Calculated properties

compound & space group & system & method & near-Fermi-level density of states (DOS, window half-width ≈ 0.4 eV) [states/eV per atom] \\
\hline
PtIr$_{3}$Ge$_{4}$ & Pm & copper substitutional on iridium (Cu$_\text{Ir}$) (site 1 of 3), substituted fraction x = 1/12 & rev-vdW-DF2 & 0.264 \\